Simulation summary

Q: What does DFT (r2SCAN) give for Sb3As5Te6 (Pm)?
A: The density is 6.078 g/cm³, the mean distance to the nearest neighbour is 2.753 Å, the lattice constant a is 7.091 Å, the lattice constant b is 4.127 Å, the lattice constant c is 14.31 Å and the β of the conventional cell is 100.9 °.

Task: estimate the hybrid DFT (HSE06) result for Cr2CaSe4 (P2/m).
Answer: theoretical widest gap near the Fermi level 1.005 eV, theoretical gap between filled and empty levels 1.005 eV and largest spin moment on one atom 3.185 μB

Q: What does vdW-DF-C09 give for Zn2Ag3La(10-10) (P6_3/mmc) (thickness t = 7.9 Å) (remark: doubtful: the cells may differ in a second way, such as a distortion that only some of them made, so their differences needn't come from the stated change)?
A: The density of states within about 0.2 eV of the Fermi level is 0.444 states/eV per atom.

Q: What does HISS give for PtSnGe (F-43m)?
A: The density of states within about 0.2 eV of the Fermi level is 0.289 states/eV per atom and the mean Fermi velocity is 9.653 10⁵ m/s.

Q: What does DFT (r2SCAN) give for InSc4C2S(11-20) (P-6m2) (thickness t = 8.4 Å)?
A: The surface energy is 1.61 J/m2.

Task: estimate the hybrid DFT (HSE06) result for a Nb atom occupying a La lattice site in anti-ThCr2Si2-type BiLa2O2 (1 out of 10) (remark: doubtful: the run may have ended in a false, metastable or unconverged electronic or spin state).
Answer: substitution energy 4.21 eV

Task: estimate the hybrid DFT (HSE06) result for RbFr2Sb (P6_3/mmc).
Answer: lattice constant a 6.487 Å, lattice constant c 12.27 Å, density 4.854 g/cm³, mean distance to the nearest neighbour 3.912 Å and shortest distance between two atoms 3.745 Å

Task: estimate the DFT-PBEsol result for a Pt atom occupying an Ir lattice site (4-fold site) in AlIr5Mg2B2 (P4/mbm) (1 out of 20).
Answer: substitution energy -0.06 eV

Task: estimate the DFT (r2SCAN) result for a neutral vacant B site (4-fold site) in Co4TaYB4 (P4/mmm) (supercell of 40 atoms).
Answer: density of states within about 0.4 eV of the Fermi level 0.546 states/eV per atom

Task: estimate the DFT (r2SCAN) result for a neutral Sc vacancy (site 1 of 2) in ScAlN2 (P2/m) (24-atom cell).
Answer: mean outward shift of the defect site's first shell of neighbours 0.091 Å and largest shift of a host atom 0.131 Å

Q: What does DFT-PBEsol give for RuLiO3(11-20) (R-3c) (thickness t = 7.6 Å)?
A: The work function is 5.63 eV.

Q: What does SevenNet-l3i5 (machine-learned potential) give for a neutral vacant Tl site in TlKCl2 (P4/mmm) (32-atom host supercell, chemical potentials taken from the elemental phases)?
A: The formation energy is 1.23 eV.

Q: What does hybrid DFT (HSE06) give for a sheet of Pt2STe3?
A: The lattice constant a is 3.853 Å, the lattice constant b is 13.26 Å and the height between the outermost atoms is 3.470 Å.

Task: estimate the BEEF-vdW result for FeMn2B2(101) (P4/mbm) (thickness t = 5.1 Å).
Answer: density of states within about 0.2 eV of the Fermi level 0.743 states/eV per atom, spin polarisation near the Fermi level 12.70 % and largest spin moment on one atom 3.189 μB

Task: estimate the PBEsol+DMFT result for W3V3Nb2 (Cmmm).
Answer: largest lasting moment of a d shell in the paramagnet 0.369 μB, largest instantaneous moment of a d shell 1.887 μB and mass enhancement of the quasiparticles 1.222

Q: What does DFT (LDA) give for ilmenite zinc tin trioxide(11-20) (thickness t = 5.3 Å)?
A: The electron affinity is 5.76 eV.